Computed values

At the GGA-PBE level, monoclinic Hf2BiKO6 in P2_1/m shows a ΔEf of -2.6 eV atom⁻¹.

According to r²SCAN+rVV10, BaCa2As2 in P-3m1 has a ΔEf of -1.4 eV atom⁻¹.

At the GGA-PBE level, orthorhombic Fe2MnB in Pnma shows a ΔEf of -0.2 eV atom⁻¹.

At the HSE level, orthorhombic Ga5P3Se3 in I2_12_12_1 shows a ΔEf of -0.6 eV atom⁻¹.

According to r²SCAN, KP2N3F2 in P31m has a ΔEf of -1.5 eV atom⁻¹.

At the r²SCAN+U level, cubic CrMnSr2O6 in Fm-3m shows a ΔEf of -2.6 eV atom⁻¹.

According to r²SCAN, tetragonal HgFeCsAs in P4/nmm has a ΔEf of -0.3 eV atom⁻¹.

At the r²SCAN level, Na4Tl9Bi3 in Pm-3m shows a ΔEf of -0.1 eV atom⁻¹.

At the r²SCAN level, hexagonal Pt3MgLu2 in P6_3/mmc (no spin) shows a ΔEf of -1.1 eV atom⁻¹.

According to GGA-PBE, tetragonal Li3I2Br in P4_2/mmc has a ΔEf of -1.3 eV atom⁻¹.

At the r²SCAN+rVV10 level, tetragonal MgCa3Se4 in P4/mmm shows a ΔEf of -2.1 eV atom⁻¹.

According to r²SCAN+rVV10, monoclinic BrF in P2_1 has a ΔEf of -0.5 eV atom⁻¹.

According to r²SCAN+rVV10, LiAlSe2 in Pna21 has a ΔEf of -1.2 eV atom⁻¹.

At the r²SCAN level, Sc2Cr4Al3C3 in C2/m shows a ΔEf of -0.4 eV atom⁻¹.

According to r²SCAN, orthorhombic CuMn3Li2P3 in Pmmn has a ΔEf of -0.6 eV atom⁻¹.

According to r²SCAN+rVV10, monoclinic Ba3P14 in C2 has a ΔEf of -0.5 eV atom⁻¹.

At the r²SCAN level, orthorhombic Ni2TiScSi2 in Pmn2_1 shows a ΔEf of -0.8 eV atom⁻¹.

According to r²SCAN, monoclinic Al2Sr3P4 in C2/c has a ΔEf of -1.2 eV atom⁻¹.

According to GGA-PBE, K3CrS4 in Fmm2 has a ΔEf of -1.0 eV atom⁻¹.

According to rev-vdW-DF2, monoclinic NaAsSe2 in Cc has a ΔEf of -0.5 eV atom⁻¹.

According to r²SCAN+U, triclinic FeCsO3 in P-1 has a ΔEf of -1.4 eV atom⁻¹.

According to r²SCAN, TaRuSb in F-43m has a ΔEf of -0.5 eV atom⁻¹.

According to r²SCAN+rVV10, orthorhombic CuGeO3 has a ΔEf of -1.4 eV atom⁻¹.

At the r²SCAN+U+rVV10 level, monoclinic Fe4K3Cl12 in Pm shows a ΔEf of -1.5 eV atom⁻¹.

Experiment gives PbSeO4 (P21/c) a formation enthalpy of -609.2 kJ/mol (298 K). At the r²SCAN level, tetragonal PbSeO4 in I4_1/a shows a ΔEf of -1.0 eV atom⁻¹.

According to GGA-PBE, tetragonal CdCu2I4 in I-42m has a ΔEf of -0.3 eV atom⁻¹.

According to r²SCAN, orthorhombic NiCaO3 in Pnma has a ΔEf of -1.8 eV atom⁻¹.

According to r²SCAN, orthorhombic TcTiPb2O6 in Imma has a ΔEf of -1.9 eV atom⁻¹.

According to HSEsol, monoclinic Au2KCsCl6 in Cm has a ΔEf of -1.1 eV atom⁻¹.

At the r²SCAN level, trigonal AmCmO3 in P3m1 shows a ΔEf of -3.3 eV atom⁻¹.

According to GGA-PBE, cubic ZnRuLu2 in Fm-3m has a ΔEf of -0.4 eV atom⁻¹.

At the r²SCAN+rVV10 level, trigonal Re2NiO8 in P-3m1 shows a ΔEf of -1.7 eV atom⁻¹.